First-principles data

At the DFT-r2SCAN level, SrGe2As2 (P42mc) shows a total magnetic moment per atom of 0.00 Bohr magnetons per atom.

At the DFT-r2SCAN level, Sc6Al2O (Fm-3m) (remark: the magnetic order is undecided) shows a total magnetic moment per atom of 0.00 Bohr magnetons per atom.

At the DFT-r2SCAN level, MgTaOs2 (Fm-3m) shows a total magnetic moment per atom of 0.00 Bohr magnetons per atom.

According to DFT-r2SCAN, Ca4Bi2O9 (R32) has a total magnetic moment per atom of 0.00 Bohr magnetons per atom.

According to DFT-r2SCAN, pyrochlore Y2Ge2O7 (Fd-3m) has a total magnetic moment per atom of 0.00 Bohr magnetons per atom.

According to DFT-PBEsol, Y3CoNi2Al3 (P-62m) has a total magnetic moment per atom of 0.00 Bohr magnetons per atom.

According to DFT-r2SCAN, NaCdZnAlS4 (I-4) has a total magnetic moment per atom of 0.00 Bohr magnetons per atom.

According to DFT-PBEsol, ErOs (Pm-3m) (remark: 4f moments left out) has a total magnetic moment per atom of 0.00 Bohr magnetons per atom.

At the DFT-r2SCAN level, quartz (silicon(IV) oxide) (P3221) shows a total magnetic moment per atom of 0.00 Bohr magnetons per atom.

According to DFT-PBEsol, Y3BiTa2O12 (P2/c) has a total magnetic moment per atom of 0.00 Bohr magnetons per atom.

According to DFT-r2SCAN, Ta8CoSi3 (P4/mcc) has a total magnetic moment per atom of 0.00 Bohr magnetons per atom.

At the DFT-r2SCAN level, Bi2Re2O9 (I4/mmm) shows a total magnetic moment per atom of 0.00 Bohr magnetons per atom.

According to DFT-r2SCAN, CoNi7Si8 (P-1) has a total magnetic moment per atom of 0.00 Bohr magnetons per atom.

At the DFT-r2SCAN level, V5Ni4P4 (I4/m) shows a total magnetic moment per atom of 0.00 Bohr magnetons per atom.

At the r2SCAN+U level, CuTaO3 (C2/m) shows a total magnetic moment per atom of 0.00 Bohr magnetons per atom.

According to DFT-r2SCAN, BaThN2 (P63/mmc) has a total magnetic moment per atom of 0.00 Bohr magnetons per atom.

According to DFT-r2SCAN, Hf6NiAlSb (P-6) has a total magnetic moment per atom of 0.00 Bohr magnetons per atom.

At the DFT-r2SCAN level, TiTaVCr3 (R3m) shows a total magnetic moment per atom of 0.00 Bohr magnetons per atom.

At the DFT-r2SCAN level, TiVO3 (R-3) shows a total magnetic moment per atom of 0.00 Bohr magnetons per atom.

According to DFT-r2SCAN, HfTi2In (P4/mmm) has a total magnetic moment per atom of 0.00 Bohr magnetons per atom.

According to DFT-r2SCAN, B2 TiCo (Pm-3m) has a total magnetic moment per atom of 0.45 Bohr magnetons per atom.

According to DFT-r2SCAN, double perovskite Sr2InSbO6 has a total magnetic moment per atom of 0.00 Bohr magnetons per atom.

At the DFT-PBEsol level, Hf3V3BeGe2 (P-62m) shows a total magnetic moment per atom of 0.00 Bohr magnetons per atom.

At the DFT-r2SCAN level, Mg2Zn2InNS4 (Pca21) shows a total magnetic moment per atom of 0.00 Bohr magnetons per atom.